zinc-blende indium phosphide, oxygen interstitial, charge 0, atom: P with 1 O at 1.58 Å and 3 In at 2.53 to 2.55 Å, 1.6 Å from the defect | HSE06 ΔSCF on r²SCAN geometries (remark: such values missed their lab check, which had only other elements; one k-point can split like atoms by about 0.3 eV) | core-level P 2p binding-energy shift (relative to the perfect crystal): 1.01 eV
(101) surface of α-cristobalite SiO2 with 4.9 Q³ silanols/nm², gain peak (mostly the antisymmetric Si-H stretch of SiH2 bonded to I and O) in the infrared difference spectrum (after less before, reacting groups only, field normal to the surface, 20 cm-1 line width) of the step O-H* + SiH2I2 → O-SiH2I* + HI, 1.6 nm² cell | r²SCAN+rVV10 (remark: not checked against measurements; the product may have lower forms) | infrared intensity gained (per cell, as that of one line of the same height): 12 km/mol